NbS3 (P21/c) | r2SCAN+rVV10 | nearest-neighbour S–S distance: 2.01 Å | NN Nb–S separation: 2.45 Å
Zr2Ni6Al (P-3m1) | DFT-r2SCAN | NN Ni–Al separation: 2.35 Å | NN Zr–Ni separation: 2.68 Å
C14H12MnN2O4S (P-1) | r2SCAN+rVV10 | NN H–C separation: 1.08 Å | NN C–O separation: 1.26 Å | NN N–C separation: 1.33 Å | NN C–S separation: 1.81 Å | NN Mn–O separation: 2.15 Å
Ba4PdSi3 (Pmm2) | DFT-r2SCAN | NN Pd–Si separation: 2.41 Å | nearest-neighbour Si–Si distance: 2.55 Å | NN Ba–Si separation: 3.34 Å | NN Ba–Pd separation: 3.36 Å
K6PtAs2 (R-3m) | r2SCAN+rVV10 | NN Pt–As separation: 2.51 Å | NN K–As separation: 3.25 Å | nearest-neighbour K–K distance: 3.35 Å
LiTiCoSi (F-43m) | DFT-r2SCAN | NN Li–Si separation: 2.47 Å | NN Li–Ti separation: 2.47 Å | NN Ti–Co separation: 2.47 Å
Y2Rh4IrB4 (Fmmm) | DFT-r2SCAN | NN Rh–B separation: 2.10 Å | NN Ir–B separation: 2.13 Å | NN Y–B separation: 2.96 Å
La3Ag3Al8 (Immm) | DFT-r2SCAN | NN Ag–Al separation: 2.65 Å | nearest-neighbour Al–Al distance: 2.68 Å | NN La–Al separation: 3.21 Å